When an O atom (bonded to 4 In; 3.55 Å from the defect) at an O vacancy holding two H (charge +2; as one H on metal and a hydroxyl; the missing O was bonded to 1 In, 1 Ga and 1 Zn; nearest metals Zn at 1.9 Å, Ga at 1.9 Å, In at 2.3 Å, Ga at 3.3 Å and In at 3.7 Å) in amorphous In-Ga-Zn oxide (In:Ga:Zn = 3:2:1) is calculated with HSE06 on r2SCAN geometries (remark: such values missed their lab check; a learned potential made the glass), the quadrupole coupling C_Q of ¹⁷O is 4.22 MHz.